crystal	space group	method	V/N [Å^3/atom]
ordered Hf0.5Ti0.5N	R-3m	r²SCAN	11
Zr4C3O	Pm-3m	r²SCAN	13
Ni3Rh2CdGa4Pb	P4/nmm	r²SCAN	15
VCrP	Pnma	r2SCAN+rVV10	12
Mg3Mo7O24	P21	r2SCAN+U	17
Ti4Sb3Te	P63/mmc	r²SCAN	22
Ta2WSn	P4/nmm	r²SCAN	19
irarsite (IrAsS)	P213	r2SCAN+rVV10	16
Ga11AlO18	P3	r2SCAN+rVV10	9
Ba12Sr4Ca7Mo8O45(BO3)	Cm	HSE	14
SrAu2SnS4	C2221	r²SCAN	25
ordered Sc0.25Al0.75N	Pmn21	HSE	11